* CePt3B (P4mm): r2SCAN meta-GGA E_form -0.97 eV/atom
* Mg3Ag4Ga2 (C2/m): r2SCAN meta-GGA Ag 4d electron count per atom (filled states) 9.8, occupied Ag 4d band center relative to the Fermi level -5.40 eV, Ga 4s electron count per atom (filled states) 1.6, occupied Ga 4s band center relative to the Fermi level -6.46 eV, Ga 4p electron count per atom (filled states) 3.1, occupied Ga 4p band center relative to the Fermi level -3.04 eV
* YMnAl (Imma): r2SCAN meta-GGA shear modulus 51.8 GPa, Young's modulus (Y) 125 GPa, Poisson's ratio 0.20, density ρ 4.69 g cm⁻³, inverse volume compressibility 69.8 GPa, A^U 0.02
* LiTlHfF6 (P-31c): r2SCAN meta-GGA E_form -3.41 eV/atom
* LaNi2RhGa4 (R-3m): r2SCAN meta-GGA principal EFG component Vzz at the La site 3.85 ×10²¹ V/m², (Vxx − Vyy)/Vzz at the La site 0.00, magnitude of CQ(La) 19.2 MHz, highest NQR transition frequency for La 4.11 MHz, principal EFG component Vzz at the Ni site -1.15 ×10²¹ V/m², (Vxx − Vyy)/Vzz at the Ni site 0.00
* Cs2Ca2P6O18·2H2O (P2_1/c): r2SCAN meta-GGA Cs 5p electron count per atom (filled states) 6.0, DOS-weighted average of E − E_VBM over occupied Cs 5p states -5.51 eV, H 1s electron count per atom (filled states) 0.3, DOS-weighted average of E − E_VBM over occupied H 1s states -6.36 eV, P 3p electron count per atom (filled states) 1.1, DOS-weighted average of E − E_VBM over occupied P 3p states -5.25 eV
* Na2Ni3O7 (P-1): r²SCAN+U theoretical direct band gap 1.31 eV
* AgHg2GaTe4 (I-42m): r²SCAN+rVV10 shear modulus 15.1 GPa, Young's modulus (Y) 40.7 GPa, Poisson's ratio 0.35, density ρ 6.98 g cm⁻³, inverse volume compressibility 46.1 GPa, A^U 0.99
* Zn2SnSe4 (I-42m): r²SCAN+rVV10 ΔE_hull 25 meV atom⁻¹, atomization energy per atom 3.16 eV/atom, density ρ 5.32 g cm⁻³, spin-orbit-corrected formation energy per atom -0.636 eV/atom
* BiInO3 (Pnma): r²SCAN + spin-orbit coupling valence-band spin splitting 0.00 meV, valence-band linear Rashba/Dresselhaus spin-splitting coefficient 0.00 eV Å, energy separation of the spin-split conduction bands 0.00 meV, coefficient α of the linear-in-k spin splitting in the conduction band 0.00 eV Å
* BaMg3In3 (Pmmn): r2SCAN meta-GGA Ba 5d contribution to N(EF) in states per eV per Ba atom 0.42, In 5s contribution to N(EF) in states per eV per In atom 0.039, In 5p contribution to N(EF) in states per eV per In atom 0.54
* MgZnRhO4 (Imma): r2SCAN meta-GGA E_form -1.71 eV/atom